First-principles data

| Crystal | Case | Method | Remark | Result |
|---|---|---|---|---|
| otherwise clean GaN(10-10) | reaction NH3(g) + CH3* → NH2* + CH4(g) (exchange with a surface group; the molecule's H atom bonds to the surface group's C atom, and the rest of the molecule stays on the surface) at a surface In atom next to N, a neighbouring N bears H, 1.32 nm² cell | transition-state theory on ωB97M-V//r²SCAN+rVV10 | not checked against measurements | base-10 logarithm of the per-site rate (s⁻¹, per free site) of barrier crossing from the gas at 1 Torr and 700 °C 0.6; base-10 logarithm of the per-site rate (s⁻¹, per free site) of barrier crossing from the gas at 1 Torr and 900 °C 0.8; base-10 logarithm of the per-site rate (s⁻¹, per free site) of barrier crossing from the gas at 1 Torr and 1100 °C 1.0; log10(k/s⁻¹) from the adsorbed state at 700 °C 4.5; log10(k/s⁻¹) from the adsorbed state at 900 °C 6.0; log10(k/s⁻¹) from the adsorbed state at 1100 °C 7.0 |
| the reaction CoCp(CO)2* → CoCp(CO)* + CO* on Si-terminated CoSi2(111) precovered with 8.1 H per nm² | 1.49 nm² cell | harmonic transition-state theory on optB88-vdW//rev-vdW-DF2 | the same calculation in rev-vdW-DF2 missed its lab check on clean surfaces' barriers; the layer has a lower arrangement that the search missed; may be too fast, as any rise to the separated fragments isn't counted | log10 kf(200 °C) in s⁻¹ 5.1; log10 kf(300 °C) in s⁻¹ 6.3; log10 kf(400 °C) in s⁻¹ 7.2; log10 of the unblocked reaction probability per gas-surface encounter at 300 °C (no blocking by the layer) 0.0 |
| pristine (-111) facet of m-HfO2 | Si atom (in I3Si; bonded to 3 I, and to O of the surface) of reacted SiI4 (split into I3Si (on Hf and O) and I (on Hf)), areal coverage of 0.76 per square nanometer | PBEsol ΔSCF on r²SCAN+rVV10 geometries | not checked against measurements; other products may be lower | Si 2p3/2 core-level shift with respect to Si bound to 4 I atoms in gaseous SiI4 -0.74 eV |
| (101) surface of α-cristobalite SiO2 with a single-silanol density of 4.9 nm⁻² | Ta atom (in C8H23N4Ta; bonded to 4 N, and to O of the surface) of the adsorbed product of the step O-Ta(NMe2)4* + H → O-Ta(NMe2)3(NMeCH2)* + H2 (earlier: Ta(NMe2)5 binds at O-H and loses NMe2 as HNMe2), areal coverage of 0.61 per square nanometer | r²SCAN ΔSCF on r²SCAN+rVV10 geometries | its lab check passed, but had no case like this; its calibration, in a metal, may not carry over; the product may have lower forms; less sure for a transition metal in a compound | EB(Ta 4f7/2) (adsorbate-free surface E_vac = 0, calibrated to one experimental line) 29.78 eV |